Computed values

With r2SCAN, we obtain for sodium trithiocarbonate (C2/c, monoclinic) a high-frequency edge of the phonon DOS of 937 cm^-1, a frequency of the uppermost LO branch as q → 0 of 936 cm^-1, an arithmetic mean of the phonon frequencies of 275 cm^-1, a first-moment Debye temperature of 527 K, a width of the largest phonon bandgap of 371 cm^-1 and a zero-point vibrational energy (ZPVE) of 51.1 meV per atom.
With r2SCAN+U, we obtain for SrCoP2O7 (P2_1/c, monoclinic) a convex hull distance ΔE_hull of 0.0 meV per atom and a crystal density of 3.81 g/cm³.
With r2SCAN, we obtain for the Ca 2p core level of Ca2Ga2O5 (Ima2) (reference: calcium, in space group 225) an EB measured from E_VBM of 344.49 eV, a ΔBE of -1.71 eV, an initial-state component of the XPS chemical shift of -4.30 eV and a relaxation contribution to the binding energy shift of 2.59 eV.
With r2SCAN, we obtain for orthorhombic manganese germanium nitride an isochoric specific heat capacity (298 K) of 0.462 kJ/(kg K).
Calculations on gamma-tellurium dioxide with r2SCAN yield a largest linear electro-optic coefficient of 1.56 pm/V, a max. electro-optic FOM (n³r) of 15.5 pm/V and a maximum electro-optic figure of merit n³r/ε (ε along the field) of 1.44 pm/V.
Calculations on holes in AgHgSBr (Pmma) with r2SCAN + spin-orbit coupling yield a Seebeck coefficient at 600 K and a carrier concentration of 1e+18 cm⁻³ of 766 μV K⁻¹, a Seebeck coefficient at 600 K and a carrier concentration of 1e+19 cm⁻³ of 568 μV K⁻¹, a Seebeck coefficient at 600 K and a carrier concentration of 1e+20 cm⁻³ of 370 μV K⁻¹ and a Seebeck coefficient at 600 K and a carrier concentration of 1e+21 cm⁻³ of 174 μV K⁻¹.
Calculations on free holes in GaNbF6 (R-3, rhombohedral) with r2SCAN + spin-orbit coupling yield a (PF/τ)_max (300 K) of 18 ×10¹⁰ W/(m K² s), a (PF/τ)_max (600 K) of 31 ×10¹⁰ W/(m K² s) and a (PF/τ)_max (900 K) of 32 ×10¹⁰ W/(m K² s).
With r2SCAN+rVV10, we obtain for Cd(OH)2 (P-3m1) a heat of formation of -1.19 eV atom⁻¹. Experimentally, it has a formation enthalpy of -560.7 kJ/mol, or -1.162 eV/atom (298.15 K, precipitated).
Calculations on LiReO2F4 (P-42_1m, tetragonal) with r2SCAN and r2SCAN+rVV10 (remark: signs depend on the cell's orientation) yield a linear EO (Pockels) coefficient r41 of 0.57 pm/V and a linear EO (Pockels) coefficient r63 of 0.16 pm/V.
Calculations on manganese metasilicate (C2/c, monoclinic) with r2SCAN+U (remark: without LO-TO splitting) yield an ω_max(Γ) of 1034 cm^-1.
Calculations on electrons in KHC3O2 (P21/c) with r2SCAN + spin-orbit coupling (remark: The electrons are so heavy that they may hop rather than move in bands, which the calculation assumes) yield a Seebeck coefficient at 900 K and a carrier concentration of 1e+18 cm⁻³ of -789 μV K⁻¹, a Seebeck coefficient at 900 K and a carrier concentration of 1e+19 cm⁻³ of -590 μV K⁻¹, a Seebeck coefficient at 900 K and a carrier concentration of 1e+20 cm⁻³ of -391 μV K⁻¹ and a Seebeck coefficient at 900 K and a carrier concentration of 1e+21 cm⁻³ of -186 μV K⁻¹.
With HSE06 + spin-orbit coupling, we obtain for free holes in Te3Se4 (C2/m, monoclinic) a (PF/τ)_max (300 K) of 0.0084 ×10¹⁰ W/(m K² s), a (PF/τ)_max (600 K) of 0.084 ×10¹⁰ W/(m K² s) and a (PF/τ)_max (900 K) of 0.51 ×10¹⁰ W/(m K² s).
With r2SCAN+U, we obtain for FeVF6 (R-3, rhombohedral) (calculated at 300 K) a phonon frequency below which 50% of the heat is carried for a grain size of 100 nm of 93 cm^-1 and a phonon frequency below which 90% of the heat is carried for a grain size of 100 nm of 307 cm^-1.
With HSE06 + spin-orbit coupling, we obtain for free holes in Ag2CdSnSeS3 (Cm, monoclinic) a Seebeck coefficient at 900 K and a carrier concentration of 1e+18 cm⁻³ of 712 μV K⁻¹, a Seebeck coefficient at 900 K and a carrier concentration of 1e+19 cm⁻³ of 524 μV K⁻¹, a Seebeck coefficient at 900 K and a carrier concentration of 1e+20 cm⁻³ of 331 μV K⁻¹ and a Seebeck coefficient at 900 K and a carrier concentration of 1e+21 cm⁻³ of 164 μV K⁻¹.
With r2SCAN+U, we obtain for gadolinite (Y2Be2FeSi2O10) an average phonon frequency of the Y atoms of 180 cm^-1, an average phonon frequency of the Be atoms of 696 cm^-1, an average phonon frequency of the Fe atoms of 210 cm^-1, an average phonon frequency of the Si atoms of 593 cm^-1 and an average phonon frequency of the O atoms of 503 cm^-1.
With r2SCAN+rVV10, we obtain for Ba2SiP2 (P2_1/c, monoclinic) a computed minimum direct energy gap of 0.83 eV.
With r2SCAN+rVV10, we obtain for Lu2CdSe4 (Fd-3m, cubic) (calculated at 300 K) an upper cut-off frequency enclosing 50% of the integrated spectral thermal conductivity κ(ω) of 24 cm^-1 and an upper cut-off frequency enclosing 90% of the integrated spectral thermal conductivity κ(ω) of 67 cm^-1.
Calculations on NbOI3 (C2) with r2SCAN+rVV10 yield a spontaneous polarization Ps of 16.4 μC/cm², an upper bound on the polarization switching barrier of 3.3 meV per atom, an upper bound on the polar well depth of 3.3 meV per atom, an upper limit of the intrinsic coercive field of 1.6 MV/cm and an E_nonpolar − E_polar of 3.3 meV per atom.
With r2SCAN, we obtain for PtRhF6 (P-1, triclinic) (calculated at 600 K) a lattice component of thermal conductivity (κl) of 5.0 W/(m K), a monoisotopic lattice thermal conductivity of 5.0 W/(m K), a lattice contribution to the thermal conductivity with 100 nm grains of 4.3 W/(m K), a phonon thermal diffusivity Dph of 1.6 mm²/s, a constant-volume volumetric heat capacity ρc_v of 3.16 MJ/(m³ K) and a heat-capacity-weighted phonon–phonon linewidth in per cent of frequency of 5.5.
With r2SCAN, we obtain for NaGe2N3 (Cmc2_1, orthorhombic) a Raman shift of the strongest line of 269 cm^-1, a percentage share of the strongest Raman line in the spectrum's area of 32, an absolute Raman efficiency of the dominant peak of 130 ×10⁻⁹ per cm per sr, a combined scattering efficiency of all Raman-active modes of 390 ×10⁻⁹ per cm per sr and a mean ε∞ of 4.67.
Calculations on Ac2(CN2)S2 (C2/m, monoclinic) with r2SCAN yield an Ac root mean square displacement (1D RMSD) at 298 K of 0.086 angstrom, a C root mean square displacement (1D RMSD) at 298 K of 0.092 angstrom, a N root mean square displacement (1D RMSD) at 298 K of 0.102 angstrom and a S root mean square displacement (1D RMSD) at 298 K of 0.098 angstrom.
With HSE06 + spin-orbit coupling, we obtain for BaSb3 (C2/m, monoclinic) a Seebeck coefficient S of the undoped material at 300 K of 6 μV K⁻¹, a Seebeck coefficient S of the undoped material at 600 K of 4 μV K⁻¹ and a Seebeck coefficient S of the undoped material at 900 K of -5 μV K⁻¹.
With HSE06 + spin-orbit coupling, we obtain for electrons in AuInS2 (P63/mmc) a (PF/τ)_max (300 K) of 6.4 ×10¹⁰ W/(m K² s), a (PF/τ)_max (600 K) of 21 ×10¹⁰ W/(m K² s) and a (PF/τ)_max (900 K) of 42 ×10¹⁰ W/(m K² s).
Calculations on lead sulfide (Cmcm, orthorhombic) with r2SCAN + spin-orbit coupling (remark: The undoped crystal's own electrons and holes change the coefficient by 10 μV/K or more up to 10¹⁸ per cm³ at 900 K, and the second set's often at heavier doping and lower temperature too. Those values hang on the gap, and on giving electrons and holes the same relaxation time. r2SCAN usually makes a gap too narrow. HSE06 gives these bands a gap of 1.29 eV) yield an intrinsic Seebeck coefficient along the a axis at 600 K of 602 μV K⁻¹, an intrinsic Seebeck coefficient along the a axis at 900 K of 447 μV K⁻¹, a thermopower S (undoped, b direction, 600 K) of -1039 μV K⁻¹, a thermopower S (undoped, b direction, 900 K) of -769 μV K⁻¹, a Sc (undoped, 600 K) of 346 μV K⁻¹ and a Sc (undoped, 900 K) of 236 μV K⁻¹.